ordered K<sub>0.5</sub>Li<sub>0.5</sub>CuSe [P-3m1, trigonal] by HSE06 hybrid DFT -> calculated band-gap energy 1.5 eV
MnUF<sub>6</sub>·3H<sub>2</sub>O [C2/c, monoclinic] by HSE06 hybrid DFT -> calculated band-gap energy 3.5 eV
MnScInS<sub>4</sub> [Imma, orthorhombic] by HSE06 hybrid DFT -> calculated band-gap energy 0.9 eV
Mo(S2O5)(SO4) [Cc] by HSE06 hybrid DFT -> calculated band-gap energy 2.1 eV
AuCOCl [Cmcm, orthorhombic] by HSE06 hybrid DFT -> calculated band-gap energy 3.2 eV
Ba7Al4Ge9 [Fmm2] by r2SCAN meta-GGA -> calculated band-gap energy 0.0 eV
NiAuF5 [C2/c] by HSE06 hybrid DFT -> calculated band-gap energy 3.2 eV
C<sub>10</sub>H<sub>9</sub>BrN<sub>4</sub>S [P-1, triclinic] by HSE06 hybrid DFT -> calculated band-gap energy 3.2 eV